Computed values

[rev-vdW-DF2//r²SCAN+rVV10] EtSH adsorbed on amorphous SiO2 with 4.1 Si-CH3 per nm², molecular adsorption, coverage 0.69 nm⁻² (remark: not checked against measurements; one small patch, and a learned potential made the glass): adsorption energy (negative if bound) = -0.51 eV